compound & space group & theory & cell length a [Å] & c-axis length [Å] & experimental value \\
\hline
Tb2Ni12P7 & P-6 & GGA-PBE & 9.028 & 3.693 & - \\
Nd3Co13B2 & P6/mmm & GGA-PBE & 5.069 & 10.74 & a = 5.088 Å (298 K) \\